Computed values

compound, symmetry, method, remark, excess enthalpy over a mechanical mixture of R-3m Co2Ag3Cu3 and R-3m Ru2Ag3Cu3 [meV per atom]
CoRu3Ag6Cu6, "Pm, monoclinic", HSE06 hybrid DFT, doubtful: it includes the strain energy of another functional's geometry, -42.34
CoRuAg3Cu3, "P2/m, monoclinic", vdW-DF2, doubtful: it includes the strain energy of another functional's geometry, 0.850